Simulation summary

SCAN+rVV10 run on Cu4TaMg (F-43m) finished: N(E) within ~0.2 eV of E_F = 0.598 states/eV per atom
r²SCAN run on Zn3Be2Mg2S7 (Cm) finished: conduction-band effective mass = 0.44 m_e
r²SCAN run on MgHg3S2TeSe (Pm) finished: average Hg-site bond length (4 nearest neighbors) = 2.661 Å
LDA run on VSiSe (P4/nmm), on the lattice of NbSiSe finished: N(E) within ~0.2 eV of E_F = 0.582 states/eV per atom